First-principles data

* Te2SO7 [Pmn21]: r²SCAN+rVV10 layer ionisation energy 8.56 eV, layer electron affinity 4.53 eV, layer thickness between outermost nuclei 8.85 Å, layer spacing in the crystal 6.96 Å, shortest contact between layers 2.84 Å
* monoclinic Ir₃Ta₂MgSb₃ [Cc], Mg vacancy, under the most favorable growth conditions for the defect: r²SCAN with HSE06 band edges formation energy with Fermi level at valence band top (charge 0) 1.89 eV, formation energy with Fermi level at valence band top (charge -1) 1.95 eV, formation energy with Fermi level at valence band top (charge -2) 2.17 eV
* sphalerite ZnSe, Ti interstitial defect: hybrid DFT (HSE06) (remark: further charges may be stable) transition level above valence band (+3/+2) 0.22 eV, transition level below conduction band (+3/+2) 2.20 eV, transition level above valence band (+2/+1) 1.60 eV, transition level below conduction band (+2/+1) 0.81 eV
* nevskite (BiSe), (0001)-oriented surface, Se-terminated, with Bi, Se, Bi, Se and Bi beneath: r²SCAN+rVV10 outer atoms move out from slab middle (Se) 0.00 Å